First-principles data

derived from AMSET without the carriers' screening of phonons (r2SCAN's bands fitted to HSE06's, with spin-orbit coupling), and from the phonons' Boltzmann equation (r2SCAN+rVV10) run on LaRhTeO6 [P-31c] finished: n-type zT_max at 600 K with κ_lat extrapolated from 300 K = 0.0393
derived from AMSET without the carriers' screening of phonons (r2SCAN's bands fitted to HSE06's, with spin-orbit coupling), and from the phonons' Boltzmann equation (r2SCAN) run on Cu₂Al₂TeSe₃ [C2, monoclinic] finished: n-type zT_max at 600 K with κ_lat extrapolated from 300 K = 0.147
derived from AMSET without the carriers' screening of phonons (r2SCAN's bands fitted to HSE06's, with spin-orbit coupling), and from the phonons' Boltzmann equation (r2SCAN+rVV10) run on HfH₂S [P3̄m1, trigonal], temperature: 300 finished: n-type zT_max at 600 K with κ_lat extrapolated from 300 K = 0.118
derived from AMSET without the carriers' screening of phonons (r2SCAN's bands fitted to HSE06's, with spin-orbit coupling), and from the phonons' Boltzmann equation (r2SCAN+rVV10) run on CuMg₂AlSe₄ [I4̄2m, tetragonal] finished: n-type zT_max at 600 K with κ_lat extrapolated from 300 K = 0.092
derived from AMSET without the carriers' screening of phonons (r2SCAN's bands fitted to HSE06's, with spin-orbit coupling), and from the phonons' Boltzmann equation (r2SCAN+U) run on Cu₂CdO₄ [I4₁/a, tetragonal] finished: n-type zT_max at 600 K with κ_lat extrapolated from 300 K = 0.157
derived from AMSET without the carriers' screening of phonons (r2SCAN's bands fitted to HSE06's, with spin-orbit coupling), and from the phonons' Boltzmann equation (r2SCAN+rVV10) run on InSe [P6₃mc, hexagonal], temperature: 600, bands: hse06, carriers: electrons, doping: 19 finished: n-type zT_max at 600 K with κ_lat extrapolated from 300 K = 0.087
derived from AMSET without the carriers' screening of phonons (r2SCAN's bands fitted to HSE06's, with spin-orbit coupling), and from the phonons' Boltzmann equation (r2SCAN+rVV10) run on Li₅InS₄ [Pmmn, orthorhombic] finished: n-type zT_max at 600 K with κ_lat extrapolated from 300 K = 0.063
derived from AMSET without the carriers' screening of phonons (r2SCAN's bands fitted to HSE06's, with spin-orbit coupling), and from the phonons' Boltzmann equation (r2SCAN) run on orthorhombic BaZn₂As₂ finished: n-type zT_max at 600 K with κ_lat extrapolated from 300 K = 0.3974
derived from AMSET without the carriers' screening of phonons (r2SCAN's bands fitted to HSE06's, with spin-orbit coupling), and from the phonons' Boltzmann equation (r2SCAN+rVV10) run on Ag₂InAlSe₄ [I4̄, tetragonal] finished: n-type zT_max at 600 K with κ_lat extrapolated from 300 K = 0.694
derived from AMSET without the carriers' screening of phonons (r2SCAN's bands fitted to HSE06's, with spin-orbit coupling), and from the phonons' Boltzmann equation (r2SCAN+U) run on Na2WO4 [Fd-3m] finished: n-type zT_max at 600 K with κ_lat extrapolated from 300 K = 0.0639
derived from AMSET without the carriers' screening of phonons (r2SCAN's bands fitted to HSE06's, with spin-orbit coupling), and from the phonons' Boltzmann equation (r2SCAN+rVV10) run on CaIn2P2 [P63/mmc] finished: n-type zT_max at 600 K with κ_lat extrapolated from 300 K = 0.423
derived from AMSET without the carriers' screening of phonons (r2SCAN's bands fitted to HSE06's, with spin-orbit coupling), and from the phonons' Boltzmann equation (r2SCAN) run on Ag₃TaS₄ [P4̄3m, cubic] finished: n-type zT_max at 600 K with κ_lat extrapolated from 300 K = 0.3255